Calculated properties

zinc blende Zn0.67Mg0.33O with La on 4.17% of the cation sites and compensating vacancies on 2.08% of the cation sites, stress-free, one quasi-random Zn29Mg16La2O48 cell; r²SCAN (remark: the same calculation in HSE06 missed its lab check); theoretical bandgap energy (counting any defect levels): 2.09 eV
clean Pd(111), surface Pd atom (bonded to 9 Pd, and to C of the adsorbate; 0.2 Å above the adsorbate-free surface's top heavy atom; one of 5 alike) beside reacted Mo(CO)6 (split into C5MoO5 (on Pd) and CO (on Pd)), coverage 0.95 per nm²; r2SCAN+rVV10 (remark: other products may be lower); minimum bond distance r_min(Pd–Pd): 2.74 angstrom; Pd-Pd bond length (max): 2.90 angstrom; r(Pd_surf–C_ads): 2.12 angstrom
clean GaN(101̄0) surface, etch step Cl2(g) → Cl (on 1 Ga and 1 N) + Cl (on 1 Ga) (Cl2 breaking its Cl-Cl bond), 0.99 nm² cell; HSE06-D3(BJ)//r2SCAN+rVV10 (remark: not checked against measurements); relative energy of the most energetically favourable product found for the same dissociation (separated reactants taken as zero, bonding possibly unlike that in the equation): -3.28 eV
the reaction CO2* → CO* + O* on Si-terminated HfSi(210) (axes b < c < a); optB88-vdW//rev-vdW-DF2 (remark: not checked against measurements); energy change of the surface reaction, each species adsorbed on its own: -1.11 eV